- Rh₉VHf₂ (P3̄m1): SevenNet-0 (machine-learned potential) bulk modulus B 224 GPa
- BiLi₁₂Sb₃ (Pm3̄m): DFT-LDA bulk modulus B 37 GPa
- Pt₂NbS₂Se₄ (P3m1): rVV10 bulk modulus B 45 GPa
- GaAl₂CuLa (I4mm): HSE06 hybrid DFT bulk modulus B 85 GPa
- HgRb₂Se (Fm3̄m): PET-MAD-S 1.6 (machine-learned potential) bulk modulus B 15 GPa
- AgPdLaCa (F4̄3m): DFT (PBEsol) bulk modulus B 63 GPa
- AlCuNi₂ (P4/mmm): EAM (force field) (remark: doubtful: it relaxed to a cell whose proportions differ from the given one's by over 8%) bulk modulus B 65 GPa
- InAl₂P₂Bi (Cm): PET-OMAD-S (machine-learned potential) bulk modulus B 60 GPa
- CaPN (P21/m): r2SCAN meta-GGA bulk modulus B 78 GPa
- Ba₂H₃Cl (P3̄m1): DFT-LDA bulk modulus B 40 GPa
- NbGe2 (I4/mmm): PET-OMat-S (machine-learned potential) bulk modulus B 126 GPa
- TiAlNb2O8 (C222): MACE-MPA-0 (machine-learned potential) bulk modulus B 158 GPa
- AgHg2InTe2Se2 (Fmm2): DFT (PBEsol) bulk modulus B 47 GPa
- SnGaCo (F4̄3m): DFT (PBEsol) bulk modulus B 121 GPa
- MoNbV₆ (Amm2): DFT (PBEsol) bulk modulus B 203 GPa
- calcium trisulfide (P4̄2₁m): DFT (PBEsol) bulk modulus B 51 GPa